When the (110) surface of Heusler LiAg2Sn in Fm-3m is calculated with r2SCAN, the adsorption energy of whole CO2 in r2SCAN is -0.26 eV.

When Ba2SrTeO6 in R-3 is calculated with r2SCAN, the electron self-trapping energy is 0.79 eV, the depth of the self-trapped electron's level is 2.34 eV and the self-trapping energy of an electron on a metal or metalloid is 0.79 eV.

We ran DD-r2SCANH on Li2C2O2N8·4H2O in P-1 and found that its excess of the least direct gap over the band gap by DD-r2SCANH is 0.27 eV.

We ran r2SCAN on Nb3Al3C in Fd-3m and found that its formation energy is -0.5 eV per atom.

We ran r2SCAN on Sr3Sc(BO3)3 in R-3 and found that its bulk modulus is 88 GPa.

We ran r2SCAN+U on olivine-type LiCoAsO4 and found that its formation energy is -1.7 eV per atom.

We ran the study of doping limits (r2SCAN+rVV10, against HSE06's band edges) on Ag2In2Se3S in C2 and found that its n-type doping limit below the conduction-band bottom is -0.11 eV and its p-type doping limit above the valence-band top is 0.09 eV.

When a Cl interstitial defect in TiNb3Sn2C2 in P3m1 is calculated with r2SCAN, the volume that one added Cl atom takes up is 31.4 Å³ and the change of the cell's net moment with one Cl atom added is 0.00 μB.

When YRh4Ga3 in P4/mmm is calculated with r2SCAN, the density is 9.83 g/cm³, the energy above competing phases is 14 meV/atom, the cohesive energy is 5.10 eV/atom and the states at Fermi level is 0.21 per eV per atom.

We ran r2SCAN on La3Pd4Ge4(107) in Immm and found that its surface energy is 1.0 J/m².

We ran r2SCAN on Ta4NiB(101) in P4/mcc (spin-paired calculation) and found that its surface energy is 3.1 J/m².

We ran r2SCAN+U on CoMn2O3 in P-3m1 and found that its density is 5.71 g/cm³.